Simulation summary

ωB97M-V//ωB97X-D3(BJ) run on process Nb(CF3)Cl4(g) + e⁻ → Nb(CF3)Cl3⁺(g, rearranged) + Cl(g) + 2e⁻ (remark: not checked against measurements) finished: minimum energy thermochemically required for the reaction at 0 K = 11.18 eV
rev-vdW-DF2 run on reaction CpH* → (Cp)* + H* on Al/Cu-terminated η2-CuAl(001) (axes b < c < a) (remark: not checked against measurements) finished: ΔE of reaction with adsorbates at infinite separation = 0.22 eV
HSE06 run on C on Si's site with added H near the interface of SiO2 on Si(001) (model 3), 3.6 Å into the Si from interface 1 (remark: one site in one model) finished: net spin polarization N↑ − N↓ in charge state 0 = 1 μ_B, maximum on-site spin moment from Hirshfeld partitioning, on Si, charge state 0 = 0.49 μ_B
r2SCAN run on molybdenum monocarbide (P-6m2), Be diffusion via vacancies, on C's site, paired with a vacancy of C, rich limits set by the pure elements or spontaneous vacancies, ignoring other compounds (remark: this method missed its lab check; diffusion in real samples may be far faster) finished: activation energy of diffusion with equilibrium vacancies, Mo-rich = 3.76 eV, activation energy of diffusion with equilibrium vacancies, C-rich = 4.19 eV
PBEsol ΔSCF on r²SCAN+rVV10 geometries run on bare amorphous HfO2, O atom (in C5H7O2; bonded to C, and to Hf of the surface; one of 2 alike) of reacted acetylacetone (enol) (split into C5H7O2 (on Hf) and H (on O)), coverage 0.84 per nm² (remark: its lab check passed, but had no case like this; one small patch, and a learned potential made the glass; other products may be lower) finished: EB(O 1s) (adsorbate-free surface E_vac = 0, calibrated to one experimental line) = 537.65 eV, O 1s binding energy shift relative to the substrate peak = 1.87 eV
r2SCAN run on indium(III) arsenide (F-43m), (100) surface plane, 18.3 Å slab, relaxed in the 1×1 cell, cut between atomic planes 1.53 Å apart, with In outermost on one side and As on the other, on the side cut with As outermost, for the As atom 2.17 Å below the outermost atom (remark: the clean faces are a reconstruction, which may need heat to form; may depend on the slab's thickness) finished: atomic displacement along the outward surface normal from the bulk-truncated position = 0.01 Å, magnitude of the lateral shift from the unrelaxed bulk position = 0.69 Å, net Bader charge = -0.60 e, closest As–As separation = 2.469 Å
r²SCAN+rVV10//rev-vdW-DF2 run on C2H5 adsorbed on Al-terminated Al3Ta(110) precovered with 4.3 C2H5 per nm², 1.4 nm² cell (remark: the same calculation in rev-vdW-DF2 missed its lab check on clean surfaces) finished: formation energy relative to CH4(g) and H2(g) = 1.55 eV, change in adsorption energy relative to the clean surface (positive = weaker binding) = 0.37 eV
PBEsol run on Si(110) with adsorbed H covering the rest of the surface, band of the Si-H stretch of SiH bonded to three Si (the lower in wavenumber of 2 such; one mode per cell) at the reacting site after the step H2O(g) → OH* + H* (at two bonded surface atoms (bare Si and bare Si)), 1.3 nm² cell (remark: not checked against measurements; the product may have lower forms; rough, from few k-points) finished: IR intensity per cell summed over both in-plane directions = 240 km/mol